First-principles data

According to r²SCAN molecular dynamics, one impact of a neutral 50 eV Ar atom on trimethylsilylated amorphous SiO₂ (2.1 OSiMe3 and 2.1 OH per nm²) (θ = 0°, aim point 0.1 Å from the topmost Si atom, impact parameters 1.55 Å to H at 1.8 Å above the top and 1.67 Å to H at 1.9 Å above the top, T = 0 K, depth positive below the host's topmost atom and negative above) (remark: one trajectory, not a mean; a learned potential made the glass) has a shortest projectile–atom distance in the 0.8 fs snapshot of 2.96 Å, a shortest projectile–atom distance in the 5 fs snapshot of 2.44 Å, a shortest projectile–atom distance in the 9.2 fs snapshot of 2.02 Å, a shortest projectile–atom distance in the 13.4 fs snapshot of 1.84 Å, a shortest projectile–atom distance in the 17.8 fs snapshot of 1.82 Å and a shortest projectile–atom distance in the 23.5 fs snapshot of 1.37 Å. At the r²SCAN molecular dynamics level, one impact of a neutral 25 eV Ar atom on GaN(0001) with 0.75 ML Cl (three per four top-layer Ga atoms) (normal incidence, aimed 0.1 Å from the highest atom (Cl), path passing 0.13 Å from Cl 2.1 Å above the top and 0.40 Å from Ga at the top, slab at 0 K, depth below the host's highest atom (negative above)) (remark: one trajectory, not a mean) shows a shortest projectile–atom distance in the 60.6 fs snapshot of 3.08 Å, a shortest projectile–atom distance in the 79.4 fs snapshot of 3.45 Å, a shortest projectile–atom distance in the 98.4 fs snapshot of 3.60 Å and a shortest projectile–atom distance in the 118 fs snapshot of 3.85 Å. At the r²SCAN molecular dynamics level, one impact of a neutral 15 eV Ar atom on monolayer of WS2 (incident along the normal, on a line that passes 0.49 Å from S at the top and 1.42 Å from W 1.6 Å below the top, slab at 0 K, depths below the host's highest atom, negative above it) (remark: one trajectory, not a mean) shows a shortest projectile–atom distance in the 69 fs snapshot of 2.39 Å, a shortest projectile–atom distance in the 83.9 fs snapshot of 2.77 Å, a shortest projectile–atom distance in the 96.5 fs snapshot of 3.18 Å, a shortest projectile–atom distance in the 108.7 fs snapshot of 3.59 Å and a shortest projectile–atom distance in the 120.9 fs snapshot of 4.12 Å. According to r²SCAN molecular dynamics, one impact of a neutral 25 eV He atom on bare Mo(110) surface (normally incident on a substrate at 0 K, aimed 0.1 Å off the outermost molybdenum atom, along a line 0.10 Å from top-layer molybdenum and 1.47 Å from molybdenum 2.1 Å beneath the top, depths from the outermost substrate atom, negative on the vacuum side) (remark: one trajectory, not a mean) has a shortest projectile–atom distance in the 11.8 fs snapshot of 1.87 Å, a shortest projectile–atom distance in the 13.8 fs snapshot of 2.57 Å and a shortest projectile–atom distance in the 15.9 fs snapshot of 3.28 Å.